MACE-MPA-0 (machine-learned potential) gives Pb4O2SeTe (P2/m) a highest zone-centre vibration of the computed cell of 209.6 cm⁻¹.
PET-OMat-S+D3(BJ) (machine-learned potential) gives ordered Al0.75In0.25Se (P1) a highest zone-centre vibration of the computed cell of 418.0 cm⁻¹.
optB88-vdW predicts that Y4As2S3 (P-6m2) has a highest zone-centre vibration of the computed cell of 371.6 cm⁻¹.
rev-vdW-DF2 predicts that ordered Mg0.5Zn0.5I2 (P2/m) has a highest zone-centre vibration of the computed cell of 241.4 cm⁻¹ and an energy of mixing from MgI2 and ZnI2 in the P-3m1 structure of 4.670 meV/atom.